First-principles data

LDA (VWN) predicts that LaCoIr (space group Imma) has an average DOS within approximately ±0.4 eV of the Fermi level of 1.247 states/eV per atom. DFT-PBEsol predicts that CoCr$_{3}$ (space group Immm, orthorhombic) has a net magnetization of 0.35 μB/atom. DFT-HSE06 gives the (010) facet of ClCsF$_{2}$ (space group Pnnm, orthorhombic) (7.6 Å thin film) a mean nearest-neighbour distance of 2.128 angstrom, a z$_{max}$ − z$_{min}$ of the slab's atomic positions of 5.941 angstrom and a minimum atomic pair distance r$_{min}$ of 1.799 angstrom. SevenNet-l3i5 (machine-learned potential) predicts that Cr$_{3}$Ge$_{2}$Mo$_{3}$ (space group R32, rhombohedral) has a G$_{Hill}$ of 71.12 GPa, a modulus of elasticity (Hill average) of 193.2 GPa, a Γ-point frequency of the computational cell's topmost phonon branch of 301.5 1/cm, an energy relative to the composition-weighted average of Cr$_{3}$Ge and Mo$_{3}$Ge in their Pm$\bar{3}$n forms of 48 meV/atom, a Hill-averaged Poisson ratio of 0.358 and a longitudinal wave speed c$_{L}$ in a polycrystal of 6.007 km/s. DFT-PBEsol predicts that Ba$_{2}$Nb$_{2}$O$_{8}$Pb (space group R$\bar{3}$m, rhombohedral) has a m$_{h}$* (harmonic average over directions) of 0.955 m0. DFT-HSE06 predicts that the (11$\bar{2}$0) facet of Ni$_{3}$Pd (space group R$\bar{3}$m, rhombohedral) (5.1 Å thin film) has a net magnetization of 0.75 μB/atom. HISS+SOC gives the (100) surface of SrLaAgSe3 (space group P21/m) (15.3 Å film) a valence band maximum below the vacuum level of 6.07 eV. HISS predicts that the (110) facet of Ag$_{2}$Au$_{7}$In$_{2}$ (space group C2/m, monoclinic) (6.2 Å thin film) has a calculated band-gap energy of 0.00 eV. DFT-HSE06 gives BaGaO$_{5}$Ta (space group C2/c, monoclinic) a calculated band-gap energy of 5.05 eV. DFT (LDA) predicts that the (100) surface of Zr4NiCu (space group I422) (9.8 Å film) (remark: doubtful: it includes the strain energy of another functional's geometry) has a γ$_{surf}$ of 2.07 J m-2. TM predicts that the (001) facet of thallium(I) carbonate (space group C2/m, monoclinic) (19.2 Å thin film) has a calculated band-gap energy of 2.72 eV. DFT (LDA) gives a neutral Ir monovacancy in IrMg$_{6}$ (space group Cmcm, orthorhombic) (Ir-rich environment, 42 atoms per supercell) (remark: doubtful: it includes the strain energy of another functional's geometry) an E$_{f}$ of 1.81 eV. DFT-r2SCAN predicts that a neutral K vacancy in KBiS2 (space group P-3m1) (36-atom cell) has an average outward displacement of the defect's nearest neighbors of 0.041 angstrom and a max. displacement of host atoms of 0.095 angstrom. DFT-PBEsol predicts that Ga incorporated on the Si sublattice (site 9 of 11) in CGe$_{4}$Si$_{11}$ (space group Pm, monoclinic) (1 out of 22) has an average DOS within approximately ±0.4 eV of the Fermi level of 0.148 states/eV per atom. SOGGA predicts that dicalcium nitride (space group R$\bar{3}$m, rhombohedral) has an average DOS within approximately ±0.4 eV of the Fermi level of 0.310 states/eV per atom. DFT (LDA) gives a sheet of RhSbSe4 (space group C2/m) (2 layers) an E$_{vac}$ − E$_{CBM}$ of 5.02 eV. BEEF-vdW predicts that the (110) facet of MoNi$_{2}$Zn (space group P4/mmm, tetragonal) (9.3 Å thin film) (remark: doubtful: it includes the strain energy of another functional's geometry) has a γ$_{surf}$ of 2.13 J m-2. MACE-MPA-0 (machine-learned potential) predicts that As incorporated on the N sublattice in Hf$_{2}$InN (space group R$\bar{3}$m, rhombohedral) (1 out of 7) has a substitution energy of 3.37 eV. AM05 predicts that the (110) facet of Nb$_{3}$Ni$_{2}$ (space group I4/mmm, tetragonal) (4.5 Å thin film) has an average DOS within approximately ±0.2 eV of the Fermi level of 1.234 states/eV per atom. HISS+SOC gives a freestanding sheet of MoS$_{4}$Ta (space group Pmma, orthorhombic) (number of layers: 3) a work function φ of 6.35 eV. DFT-PBEsol predicts that the (010) facet of Cd$_{2}$HgTe$_{3}$ (space group Cc, monoclinic) (6.9 Å thin film) has an E$_{vac}$ − E$_{CBM}$ of 3.92 eV. DFT-PBEsol gives As incorporated on the Al sublattice in AlPd (space group P2$_{1}$3, cubic) (1 out of 16) an average DOS within approximately ±0.4 eV of the Fermi level of 0.186 states/eV per atom. BEEF-vdW predicts that CoIr$_{3}$ (space group Imm2, orthorhombic) has a net magnetization of 0.67 μB/atom. GAM gives a neutral Cl interstitial in Cl$_{12}$CoSc$_{7}$ (space group R$\bar{3}$, rhombohedral) (40-atom supercell, referenced to the pure elements) (remark: doubtful: it includes the strain energy of another functional's geometry) an E$_{f}$ of -0.61 eV. DFT-PBEsol gives a neutral Ga-on-P antisite defect (site 6 of 6) in Al$_{2}$AsGa$_{2}$P$_{3}$ (space group P1, triclinic) (32-atom supercell, referenced to the pure elements) (remark: doubtful) an E$_{f}$ of 3.40 eV. DFT-PBEsol gives a neutral Cu-on-Si antisite defect (site 1 of 4) in CuLa$_{2}$NiSi$_{4}$ (space group Amm2, orthorhombic) (cell size N$_{atoms}$ = 32) an average DOS within approximately ±0.4 eV of the Fermi level of 0.384 states/eV per atom. DFT-PBEsol gives Cu$_{4}$Ge$_{2}$MnNiS$_{8}$ (space group Amm2, orthorhombic) a net magnetization of 0.34 μB/atom. DFT-HSE06 predicts that a neutral As-on-P antisite defect in AsPSb$_{2}$Sc$_{4}$ (space group P2/m, monoclinic) (32-atom supercell, referenced to the pure elements) (remark: doubtful: it includes the strain energy of another functional's geometry) has an E$_{f}$ of 0.11 eV. HISS predicts that Co incorporated on the Hf sublattice in hafnia (space group P4$_{2}$/nmc, tetragonal) (x_Co = 6.25%) has a calculated largest eigenvalue gap in the neighborhood of the Fermi level of 3.368 eV, a calculated gap between the highest occupied and lowest unoccupied levels of 3.368 eV, a total magnetic moment per cell of 5 Bohr magnetons and a maximum spin magnetic moment on a single atom of 3.343 Bohr magnetons. Measurements on undoped HfO2 (phase not stated) find a band gap of 5.8 eV (approximate value). rMS-RPBEl gives a neutral Pt monovacancy in MgPtSn (space group F$\bar{4}$3m, cubic) (24-atom supercell, referenced to the pure elements) an E$_{f}$ of 2.18 eV. optB88-vdW predicts that Zr3MoAl2N2 (space group P3m1) has an average DOS within approximately ±0.4 eV of the Fermi level of 0.444 states/eV per atom. DFT-HSE06 gives Cd$_{4}$Sc$_{6}$SiZn (space group Amm2, orthorhombic) a ΔH$_{f}$ of -0.38 eV atom⁻¹.